Simulation summary

At the GGA-PBEsol level, Cu2Ni3Se8 (space group C2/m) shows a net magnetic moment μ of 0.0 μB per atom.